DFT results

Y4Ta2Al3C3 (space group C2/c)
functional: DFT (r2SCAN)
density of states at the Fermi level with spin-orbit coupling: 0.33 per eV per atom
binding energy per atom relative to free atoms (SOC included): 5.95 eV/atom

tetragonal La5ZnSe4 (space group I4/mmm)
functional: r2SCAN+rVV10
mean atoms-in-molecules (AIM) charge on La: 1.49 e
mean atoms-in-molecules (AIM) charge on Zn: -1.40 e
mean atoms-in-molecules (AIM) charge on Se: -1.51 e

tetragonal K2BiAlTe4 (space group I-42m)
functional: r2SCAN+rVV10
magnitude of e²qQ/h at the Bi site: 31.6 MHz
highest Bi NQR frequency: 5.27 MHz
Al-site V_zz: -0.34 ×10²¹ V/m²
(V_xx − V_yy)/V_zz at the Al site: 0.00
magnitude of e²qQ/h at the Al site: 1.22 MHz
highest Al NQR frequency: 0.365 MHz

trigonal Ni3Bi2 (space group P-3m1)
functional: r2SCAN+rVV10
interband part of Im ε(ω) at a photon energy of 3 eV: 10
interband part of Im ε(ω) at a photon energy of 5 eV: 6.2

tetragonal ScCrPt6 (space group P4/mmm)
functional: DFT (r2SCAN)
scandium 3d density of states at the Fermi energy per eV per scandium atom: 0.29
chromium 3d density of states at the Fermi energy per eV per chromium atom: 1.73
platinum 5d density of states at the Fermi energy per eV per platinum atom: 0.96

rhombohedral K3Bi3MnSe8 (space group R-3m)
functional: r2SCAN+rVV10
theoretical band-gap energy: 0.46 eV

orthorhombic MoNi6Pt (space group Fmmm)
functional: DFT (r2SCAN)
B_0: 245 GPa

triclinic C14H20CoN8O8 (space group P-1)
functional: r2SCAN+rVV10
electron effective mass at 17° from the normal to the ac plane: 9.1 m_0
effective mass of electrons at an angle of 18° to [101]: 39 m_0

orthorhombic Sc3RhPt2 (space group Cmmm)
functional: DFT (r2SCAN)
enthalpy of formation: -1.22 eV/atom

tetragonal WCrCo2 (space group P4/mmm)
functional: DFT (r2SCAN)
mean ε2 over 800–2500 nm (interband only, no Drude term): 51

triclinic C12H11NO2S (space group P-1)
functional: hybrid DFT (HSE06)
theoretical band-gap energy: 3.16 eV

monoclinic C8H12O2 (space group P21/c)
functional: r2SCAN+rVV10
nearest-neighbour C–H distance: 1.09 Å
nearest-neighbour C–O distance: 1.44 Å